DFT results

When rhombohedral WMoS2Se2 in R3m (at 2 GPa) is calculated with PBE+D3(BJ), the volume strain ε_V is -3.415 %.
We ran PBEsol on trigonal Ta3Zr2CrN6 in P3m1 (constrained to the Ta3Mo2CrN6 lattice) and found that its average nearest-neighbour interatomic distance is 2.134 Å and its mean bond length between the Zr site and its 6 nearest neighbours is 2.252 Å.
When rhombohedral InGaPAs in R3m (+1% biaxial strain parallel to (0001)) is calculated with GFN1-xTB (tight binding), the atomic volume is 24.7 Å3/atom.
When BaSr3Si4N8 in Cm (+3% biaxial strain in the (001) plane) is calculated with CHGNet 0.3.0 (machine-learned potential), the E_strain is 11.87 meV per atom and the direction-averaged in-plane stress σ_ip (positive for tension) is 4.059 GPa.